amorphous SiO2 with 4.1 OH per nm², MoO2Cl2 adsorbed on a full inhibitor layer of HCOOH (bound by HCOOH + OH* → CHO2* + H2O; 4.1 per nm²), 1.45 nm² cell, gas at 10 Pa / transition-state theory on optB88-vdW//r²SCAN+rVV10 (remark: not checked against measurements; one patch of a glass that a learned potential made; the slab has a lower form; with estimated vibrations) / log₁₀ of the equilibrium fractional surface coverage of the undissociated molecule at 400 °C, reactions excluded: -6.0